[r2SCAN meta-GGA] polar orthorhombic (Pca21) Hf0.5Zr0.5O2 with La on 6.25% of the cation sites and compensating vacancies on 1.56% of the O sites, stress-free, one quasi-random Hf15Zr15La2O63 cell, single domain, axis 1 the long one and 3 along the polarization as counted from fluorite (remark: not checked against measurements): elastic constant C44 = 85 GPa, elastic constant C55 = 75 GPa, elastic constant C66 = 109 GPa
[DFT-LDA] Hf₀.₅Zr₀.₅O₂ (polar orthorhombic, Pca2_1) co-doped with Y on 12.5% and Ti on 6.25% of cation sites, with charge-compensating vacancies on 3.12% of the O sublattice, stress-free, one quasi-random Hf13Zr13Y4Ti2O62 cell, single domain, axis 1 the long one and 3 along the polarization as counted from fluorite (remark: not checked against measurements; the polar phase is strongly distorted): elastic constant C44 = 72 GPa, elastic constant C55 = 66 GPa, elastic constant C66 = 82 GPa
[r2SCAN+rVV10] ferroelectric Pca21-phase ZrO₂ with uncompensated V_O (3.12% of O sites), stress-free, Zr32O62 cell, single domain, axis 1 the long one and 3 along the polarization as counted from fluorite (remark: not checked against measurements): elastic constant C44 = 87 GPa, elastic constant C55 = 90 GPa, elastic constant C66 = 127 GPa
[DFT-LDA] polar orthorhombic (Pca21) HfO₂ with Y on 6.25% of the cation sites and compensating vacancies on 1.56% of the O sites, (111) film at +1% biaxial strain, one quasi-random Hf30Y2O63 cell, single domain, axis 1 the long one and 3 along the polarization as counted from fluorite (remark: not checked against measurements): elastic constant C44 = 87 GPa, elastic constant C55 = 81 GPa, elastic constant C66 = 120 GPa
[r2SCAN meta-GGA] ZrO₂ (polar orthorhombic, Pca2_1) co-doped with Al on 3.12% and Y on 3.12% of cation sites, with charge-compensating vacancies on 1.56% of the O sublattice, stress-free, one quasi-random Zr30AlYO63 cell, single domain, axis 1 the long one and 3 along the polarization as counted from fluorite (remark: not checked against measurements): elastic constant C44 = 77 GPa, elastic constant C55 = 66 GPa, elastic constant C66 = 103 GPa
[r2SCAN+rVV10] polar orthorhombic (Pca21) Hf0.5Zr0.5O2 with Y on 6.25% of the cation sites and compensating vacancies on 1.56% of the O sites, stress-free, one quasi-random Hf15Zr15Y2O63 cell, single domain, axis 1 the long one and 3 along the polarization as counted from fluorite (remark: not checked against measurements): elastic constant C44 = 87 GPa, elastic constant C55 = 83 GPa, elastic constant C66 = 118 GPa
[DFT (PBEsol)] Ti-alloyed polar Pca2₁ ZrO₂ with Ti on 12.5% of cation sites, (001) film at +2% biaxial strain, one quasi-random Zr28Ti4O64 cell, single domain, axis 1 the long one and 3 along the polarization as counted from fluorite (remark: not checked against measurements): elastic constant C44 = 69 GPa, elastic constant C55 = 17 GPa, elastic constant C66 = 76 GPa
[HSE06 hybrid DFT] ZrO₂ (polar orthorhombic, Pca2_1) co-doped with Gd on 12.5% and Ti on 6.25% of cation sites, with charge-compensating vacancies on 3.12% of the O sublattice, stress-free, one quasi-random Zr26Gd4Ti2O62 cell, single domain, axis 1 the long one and 3 along the polarization as counted from fluorite (remark: not checked against measurements; the polar phase is strongly distorted): elastic constant C44 = 72 GPa, elastic constant C55 = 61 GPa, elastic constant C66 = 81 GPa
[r2SCAN+rVV10] polar orthorhombic (Pca21) Hf₀.₅Zr₀.₅O₂ with Nd on 18.8% of the cation sites and compensating vacancies on 4.69% of the O sites, stress-free, one quasi-random Hf13Zr13Nd6O61 cell, single domain, axis 1 the long one and 3 along the polarization as counted from fluorite (remark: not checked against measurements; the polar phase is strongly distorted): elastic constant C44 = 68 GPa, elastic constant C55 = 59 GPa, elastic constant C66 = 78 GPa
[DFT-LDA] polar orthorhombic (Pca21) Hf₀.₂₅Zr₀.₇₅O₂ with Ca on 3.12% of the cation sites and compensating vacancies on 1.56% of the O sites, stress-free, one quasi-random Zr24Hf7CaO63 cell, single domain, axis 1 the long one and 3 along the polarization as counted from fluorite (remark: not checked against measurements): elastic constant C44 = 84 GPa, elastic constant C55 = 86 GPa, elastic constant C66 = 120 GPa
[DFT (PBEsol)] polar orthorhombic (Pca21) Hf₀.₅Zr₀.₅O₂ with Er on 12.5% of the cation sites and compensating vacancies on 3.12% of the O sites, stress-free, one quasi-random Hf14Zr14Er4O62 cell, single domain, axis 1 the long one and 3 along the polarization as counted from fluorite (remark: not checked against measurements): elastic constant C44 = 69 GPa, elastic constant C55 = 58 GPa, elastic constant C66 = 94 GPa
[r2SCAN meta-GGA] polar orthorhombic (Pca21) HfO2 with Ce on 6.25% of the cation sites, (001) film at 0% biaxial strain, one quasi-random Hf30Ce2O64 cell, single domain, axis 1 the long one and 3 along the polarization as counted from fluorite (remark: not checked against measurements): elastic constant C44 = 94 GPa, elastic constant C55 = 87 GPa, elastic constant C66 = 128 GPa
[DFT (PBEsol)] polar orthorhombic (Pca21) ZrO₂ with Bi on 12.5% of the cation sites and compensating vacancies on 3.12% of the O sites, stress-free, one quasi-random Zr28Bi4O62 cell, single domain, axis 1 the long one and 3 along the polarization as counted from fluorite (remark: not checked against measurements): elastic constant C44 = 70 GPa, elastic constant C55 = 38 GPa, elastic constant C66 = 89 GPa
[HSE06 hybrid DFT] polar orthorhombic (Pca21) HfO2 with N on 3.12% of the anion sites and F on 3.12% of the anion sites, stress-free, Hf32O60N2F2 cell, single domain, axis 1 the long one and 3 along the polarization as counted from fluorite (remark: not checked against measurements): elastic constant C44 = 96 GPa, elastic constant C55 = 90 GPa, elastic constant C66 = 131 GPa
[r2SCAN meta-GGA] polar orthorhombic (Pca21) ZrO₂ with Be on 3.12% of the cation sites and compensating vacancies on 1.56% of the O sites, stress-free, one quasi-random Zr31BeO63 cell, single domain, axis 1 the long one and 3 along the polarization as counted from fluorite (remark: not checked against measurements): elastic constant C44 = 79 GPa, elastic constant C55 = 66 GPa, elastic constant C66 = 108 GPa
[r2SCAN meta-GGA] HfO₂ (polar orthorhombic, Pca2_1) co-doped with La on 3.12% and Sc on 3.12% of cation sites, with charge-compensating vacancies on 1.56% of the O sublattice, stress-free, one quasi-random Hf30LaScO63 cell, single domain, axis 1 the long one and 3 along the polarization as counted from fluorite (remark: not checked against measurements): elastic constant C44 = 92 GPa, elastic constant C55 = 85 GPa, elastic constant C66 = 122 GPa
[r2SCAN+rVV10] HfO₂ in space group Pca2₁ (No. 29), (111) film at -2% biaxial strain, single domain, axis 1 the long one and 3 along the polarization as counted from fluorite (remark: not checked against measurements): elastic constant C44 = 103 GPa, elastic constant C55 = 111 GPa, elastic constant C66 = 153 GPa
[r2SCAN+rVV10] HfO₂:(La,Nb) in the polar Pca2₁ phase, on 6.25% and 6.25% of cation sites respectively, (001) film at 0% biaxial strain, one quasi-random Hf28La2Nb2O64 cell, single domain, axis 1 the long one and 3 along the polarization as counted from fluorite (remark: not checked against measurements): elastic constant C44 = 92 GPa, elastic constant C55 = 88 GPa, elastic constant C66 = 127 GPa
[DFT (PBEsol)] polar orthorhombic (Pca21) ZrO₂ with Al on 6.25% of the cation sites and compensating vacancies on 1.56% of the O sites, stress-free, one quasi-random Zr30Al2O63 cell, single domain, axis 1 the long one and 3 along the polarization as counted from fluorite (remark: not checked against measurements): elastic constant C44 = 61 GPa, elastic constant C55 = 44 GPa, elastic constant C66 = 89 GPa
[DFT (PBEsol)] HfO₂:(La,Ta) in the polar Pca2₁ phase, on 6.25% and 6.25% of cation sites respectively, (001) film at -2% biaxial strain, one quasi-random Hf28La2Ta2O64 cell, single domain, axis 1 the long one and 3 along the polarization as counted from fluorite (remark: not checked against measurements): elastic constant C44 = 89 GPa, elastic constant C55 = 93 GPa, elastic constant C66 = 139 GPa
[r2SCAN+rVV10] polar orthorhombic (Pca21) ZrO₂ with Ba on 3.12% of the cation sites and compensating vacancies on 1.56% of the O sites, (111) film at -2% biaxial strain, one quasi-random Zr31BaO63 cell, single domain, axis 1 the long one and 3 along the polarization as counted from fluorite (remark: not checked against measurements): elastic constant C44 = 88 GPa, elastic constant C55 = 93 GPa, elastic constant C66 = 122 GPa
[r2SCAN meta-GGA] ZrO₂:(Al,V) in the polar Pca2₁ phase, on 9.38% and 9.38% of cation sites respectively, stress-free, one quasi-random Zr26Al3V3O64 cell, single domain, axis 1 the long one and 3 along the polarization as counted from fluorite (remark: not checked against measurements; the polar phase is strongly distorted): elastic constant C44 = 68 GPa, elastic constant C55 = 12 GPa, elastic constant C66 = 54 GPa
[HSE06 hybrid DFT] polar orthorhombic (Pca21) Hf₀.₅Zr₀.₅O₂ with Gd on 6.25% of the cation sites and compensating vacancies on 1.56% of the O sites, stress-free, one quasi-random Hf15Zr15Gd2O63 cell, single domain, axis 1 the long one and 3 along the polarization as counted from fluorite (remark: not checked against measurements): elastic constant C44 = 88 GPa, elastic constant C55 = 74 GPa, elastic constant C66 = 112 GPa
[DFT-LDA] polar orthorhombic (Pca21) Hf₀.₇₅Zr₀.₂₅O₂ with Al on 12.5% of the cation sites and compensating vacancies on 3.12% of the O sites, stress-free, one quasi-random Hf21Zr7Al4O62 cell, single domain, axis 1 the long one and 3 along the polarization as counted from fluorite (remark: not checked against measurements): elastic constant C44 = 80 GPa, elastic constant C55 = 55 GPa, elastic constant C66 = 102 GPa
[DFT (PBEsol)] ZrO₂ (polar orthorhombic, Pca2_1) co-doped with Ga on 3.12% and Sc on 3.12% of cation sites, with charge-compensating vacancies on 1.56% of the O sublattice, stress-free, one quasi-random Zr30GaScO63 cell, single domain, axis 1 the long one and 3 along the polarization as counted from fluorite (remark: not checked against measurements): elastic constant C44 = 71 GPa, elastic constant C55 = 70 GPa, elastic constant C66 = 106 GPa
[DFT (PBEsol)] polar orthorhombic (Pca21) ZrO₂ with Ca on 6.25% of the cation sites and compensating vacancies on 3.12% of the O sites, stress-free, one quasi-random Zr30Ca2O62 cell, single domain, axis 1 the long one and 3 along the polarization as counted from fluorite (remark: not checked against measurements; the polar phase is strongly distorted): elastic constant C44 = 66 GPa, elastic constant C55 = 56 GPa, elastic constant C66 = 78 GPa
[r2SCAN+rVV10] polar orthorhombic (Pca21) HfO₂ with Al on 6.25% of the cation sites and compensating vacancies on 1.56% of the O sites, (001) film at +1% biaxial strain, one quasi-random Hf30Al2O63 cell, single domain, axis 1 the long one and 3 along the polarization as counted from fluorite (remark: not checked against measurements): elastic constant C44 = 79 GPa, elastic constant C55 = 60 GPa, elastic constant C66 = 98 GPa
[DFT-LDA] silicon-doped Pca2_1 HfO₂ (6.25% of cation sites) with the dopants filling neighbouring cation planes perpendicular to the polar c axis successively, stress-free, Hf30Si2O64 cell, single domain, axis 1 the long one and 3 along the polarization as counted from fluorite (remark: not checked against measurements): elastic constant C44 = 85 GPa, elastic constant C55 = 68 GPa, elastic constant C66 = 114 GPa
[r2SCAN meta-GGA] ZrO₂:(La,Ta) in the polar Pca2₁ phase, on 6.25% and 6.25% of cation sites respectively, (001) film at -2% biaxial strain, one quasi-random Zr28La2Ta2O64 cell, single domain, axis 1 the long one and 3 along the polarization as counted from fluorite (remark: not checked against measurements): elastic constant C44 = 84 GPa, elastic constant C55 = 87 GPa, elastic constant C66 = 131 GPa
[r2SCAN+rVV10] oxygen-deficient, yttrium-doped ZrO₂ in the polar Pca21 structure (compensating vacancies on 3.12% of O sites, dopants on 12.5% of cation sites and filling adjacent cation layers one by one along the c axis), stress-free, Zr28Y4O62 cell, single domain, axis 1 the long one and 3 along the polarization as counted from fluorite (remark: not checked against measurements; the polar phase is strongly distorted): elastic constant C44 = 62 GPa, elastic constant C55 = 58 GPa, elastic constant C66 = 78 GPa
[r2SCAN+rVV10] Hf₀.₅Zr₀.₅O₂:(La,W) in the polar Pca2₁ phase, on 12.5% and 6.25% of cation sites respectively, stress-free, one quasi-random Hf13Zr13La4W2O64 cell, single domain, axis 1 the long one and 3 along the polarization as counted from fluorite (remark: not checked against measurements): elastic constant C44 = 71 GPa, elastic constant C55 = 60 GPa, elastic constant C66 = 94 GPa
[DFT-LDA] ZrO₂ in space group Pca2₁ (No. 29), (101) film at -1% biaxial strain, single domain, axis 1 the long one and 3 along the polarization as counted from fluorite (remark: not checked against measurements): elastic constant C44 = 90 GPa, elastic constant C55 = 99 GPa, elastic constant C66 = 138 GPa